DFT results

compound & case & theory & remark & segregation energy relative to a substitutional site in bulk Rh (negative = favorable segregation) [eV] \\
\hline
ruthenium solute at the Σ11[11̄0](113) symmetrical tilt grain boundary in face-centered cubic rhodium & substituting on the most open Rh site, one solute atom per 0.84 nm² & r²SCAN & this method missed its lab check & 0.09 \\